DFT results

With PBEsol, we obtain for SmPt2Ge2 in P4/nmm a density of states within about 0.2 eV of the Fermi level of 2.418 states/eV per atom, a spin polarisation near the Fermi level of 82.14 % and a largest spin moment on one atom of 5.574 μB.
Calculations on the (001) surface of TaNb6Mo2 in C2/m (9.2 Å film) with r²SCAN+SOC yield a density of states within about 0.2 eV of the Fermi level of 0.987 states/eV per atom.
Calculations on the (11-20) surface of CuSnSb in P3m1 (4.0 Å film) with PBEsol (remark: doubtful) yield a density of states within about 0.2 eV of the Fermi level of 0.526 states/eV per atom.
Calculations on NbMo2 in I4/mmm with PBEsol yield a density of states within about 0.2 eV of the Fermi level of 0.477 states/eV per atom, a mean Fermi velocity of 7.793 10⁵ m/s, a shear modulus (Hill average) of 105.1 GPa, a Young's modulus (Hill average) of 276.4 GPa, an elastic constant C11 of 441.5 GPa and an elastic constant C12 of 155.0 GPa.
With optB88-vdW, we obtain for a (100)-oriented film of NbPt6Ni2 intermetallic (approximately 11 Å thick, indexed in the ordered unit cell, with Au on the outermost Pt sites) a density of states within about 0.2 eV of the Fermi level of 0.824 states/eV per atom.
With r²SCAN+D3(BJ), we obtain for the (001) surface of Au8Cu in I4/mmm (7.9 Å film) a density of states within about 0.2 eV of the Fermi level of 0.307 states/eV per atom.
Calculations on a (100)-oriented surface of tetragonal Mg4LaIr2 intermetallic in No. 136 (film thickness 8.4 Å) with LDA yield a density of states within about 0.2 eV of the Fermi level of 0.375 states/eV per atom.
Calculations on a (111)-oriented film of Mn3Rh intermetallic (≈8 Å thick, Mn → Fe substitution at the outermost Mn sites) with HSEsol (remark: doubtful: the cells may be in different spin or electronic states, so their differences needn't come from the stated change) yield a density of states within about 0.2 eV of the Fermi level of 0.398 states/eV per atom.
With HSE06, we obtain for the monoclinic Zr6C3N2 (110) surface in No. 12 (film thickness 14.1 Å) a density of states within about 0.2 eV of the Fermi level of 0.315 states/eV per atom.
Calculations on AgZn4 in C2/m with LDA yield a density of states within about 0.2 eV of the Fermi level of 0.275 states/eV per atom.
Calculations on a (110)-oriented surface of tetragonal ScZr3Cu4 intermetallic in No. 123 (film thickness 11.3 Å) with r²SCAN-L yield a density of states within about 0.2 eV of the Fermi level of 1.203 states/eV per atom.
Calculations on a (10-10)-oriented surface of hexagonal YCu3Ga2 intermetallic in No. 194 (film thickness 7.1 Å) with r2SCAN yield a density of states within about 0.2 eV of the Fermi level of 0.411 states/eV per atom.
With HSE12, we obtain for a (001)-oriented surface of orthorhombic ZrPtGa2 intermetallic in No. 62 (film thickness 9.8 Å) a density of states within about 0.2 eV of the Fermi level of 0.438 states/eV per atom.
With PBEsol+SOC, we obtain for WMnFeAl in F-43m a density of states within about 0.2 eV of the Fermi level of 0.255 states/eV per atom.
With r2SCAN, we obtain for a (100)-oriented surface of tetragonal VCr2Mn intermetallic in No. 139 (film thickness 10.0 Å) a density of states within about 0.2 eV of the Fermi level of 0.819 states/eV per atom.
With r2SCAN, we obtain for the (100) surface of TmFe2Si2 in I4/mmm (3.9 Å film) (remark: doubtful) a density of states within about 0.2 eV of the Fermi level of 0.833 states/eV per atom.
Calculations on a (100)-oriented surface of tetragonal LaAu2GaSn intermetallic in No. 129 (film thickness 6.8 Å) with HSE06 yield a density of states within about 0.2 eV of the Fermi level of 0.508 states/eV per atom.
With r2SCAN, we obtain for a (10-10)-oriented surface of hexagonal ZrCoZn intermetallic in No. 189 (film thickness 17.6 Å) a density of states within about 0.2 eV of the Fermi level of 0.797 states/eV per atom.
With PBEsol, we obtain for a (101)-oriented surface of tetragonal Sc3RhCo2 intermetallic in No. 123 (film thickness 8.9 Å) (remark: doubtful) a density of states within about 0.2 eV of the Fermi level of 0.666 states/eV per atom and a spin polarisation near the Fermi level of 15.37 %.
With r2SCAN, we obtain for a (100)-oriented surface of triclinic Au8ZnAl2 intermetallic in No. 2 (film thickness 9.0 Å) (remark: doubtful: the cells may differ in a second way, such as a distortion that only some of them made, so their differences needn't come from the stated change) a density of states within about 0.2 eV of the Fermi level of 0.272 states/eV per atom.
With r2SCAN, we obtain for tetragonal Fe2PtPdNi2 intermetallic in No. 123 a density of states within about 0.2 eV of the Fermi level of 0.927 states/eV per atom, a spin polarisation near the Fermi level of -65.34 % and a largest spin moment on one atom of 3.177 μB.
Calculations on ScAl2Si2 in P-3m1 with HSE12 yield a density of states within about 0.2 eV of the Fermi level of 0.269 states/eV per atom.
With HSE12s, we obtain for the (10-10) surface of ZrRhGa in P-62m (18.7 Å film) a density of states within about 0.2 eV of the Fermi level of 0.508 states/eV per atom.
With r2SCAN, we obtain for a (10-10)-oriented surface of trigonal Pt2AuSn6 intermetallic in No. 162 (film thickness 5.8 Å) a density of states within about 0.2 eV of the Fermi level of 0.417 states/eV per atom.
With r2SCAN, we obtain for tetragonal scandium cobalt iron germanide (ScCoFeGe2) in No. 119 a density of states within about 0.2 eV of the Fermi level of 0.511 states/eV per atom, a shear modulus (Hill average) of 71.19 GPa, a Young's modulus (Hill average) of 184.3 GPa, an elastic constant C11 of 234.6 GPa, an elastic constant C12 of 105.6 GPa and an elastic constant C13 of 104.2 GPa.
Calculations on a (110)-oriented surface of monoclinic Co3CuAl4 intermetallic in No. 10 (film thickness 9.2 Å) with PBEsol yield a density of states within about 0.2 eV of the Fermi level of 0.665 states/eV per atom.
Calculations on IrAuSn4 in P4/mmm with r²SCAN+SOC yield a density of states within about 0.2 eV of the Fermi level of 0.351 states/eV per atom.
With PBEsol, we obtain for a (110)-oriented surface of tetragonal Sc2NiAg intermetallic in No. 123 (film thickness 9.0 Å) a density of states within about 0.2 eV of the Fermi level of 0.899 states/eV per atom.
Calculations on a (110)-oriented surface of monoclinic Sc8PdCu2 intermetallic in No. 12 (film thickness 4.5 Å) with r2SCAN yield a density of states within about 0.2 eV of the Fermi level of 1.507 states/eV per atom.
Calculations on the monoclinic Ta4CN (010) surface in No. 12 (film thickness 7.7 Å) with HISS yield a density of states within about 0.2 eV of the Fermi level of 0.434 states/eV per atom.
With HSE06, we obtain for the orthorhombic UBC (100) surface in No. 63 (film thickness 5.4 Å) a density of states within about 0.2 eV of the Fermi level of 0.590 states/eV per atom.
With WC, we obtain for a (100)-oriented surface of tetragonal PtAg3 intermetallic in No. 139 (film thickness 6.1 Å) a density of states within about 0.2 eV of the Fermi level of 0.296 states/eV per atom.